Computed values

Formula & Case & Method & Remark & Result \\
\hline
solid Nb(C9H20N3)(NMe2)4 (C9H20N3 has SMILES CCN=C([N-]C(C)(C)C)N(C)C) & molecular crystal, space group P21/c, 4 formula units per primitive cell, hypothetical packing copied from the Ta analogue & rev-vdW-DF2 & this method missed its lab check on differences between like compounds; probably too high, as the crystal has no thermal expansion or disorder & sublimation entropy at 298 K and 1 bar 224 J/(mol K) \\
adsorbate-free Mo(110) & reaction InMe3 → InMe2* + Me* (dissociative adsorption), slab model with a 1.12 nm² lateral cell & r2SCAN+rVV10 & not checked against measurements; other bonds change too & reaction energy (from the separated reactants to the product) -4.39 eV \\
clean ruthenium (0001) surface & reaction Ru(C6H6)(chd) → Ru(chd)* + C6H6* (Ru(C6H6)(chd) = (benzene)(1,3-cyclohexadiene)ruthenium) at a full inhibitor layer of aniline (bound by aniline → C6H6N* + ½ H2; 1.9 per nm²), 1.57 nm² periodic slab, gas held at 10 Pa & transition-state theory on rev-vdW-DF2//r2SCAN+rVV10 & not checked against measurements; from a constrained structure, not a true saddle; the inhibitors move aside, over an unknown barrier; the top may be a constrained point on the way into the layer; with estimated vibrations & log10 of the rate constant of the reaction from the adsorbed state in s⁻¹ (250 °C) 2.0 \\
shorted FeCAP made of (001)-oriented Pca21 Hf$_{0.5}$Zr$_{0.5}$O$_{2}$ and Mo(110) electrodes & t$_{FE}$ = 10 cation layers, cation-ordered, Mo (bcc) strained to the FE, abrupt interfaces, single domain, P referenced to Fm-3m fluorite & r2SCAN+rVV10 & the same calculation in HSE06 missed its lab check & electron barrier (interface that the polarization points away from) 1.64 eV; electron barrier (interface that the polarization points toward) 1.44 eV; hole barrier (interface that the polarization points away from) 2.96 eV; hole barrier (interface that the polarization points toward) 3.16 eV \\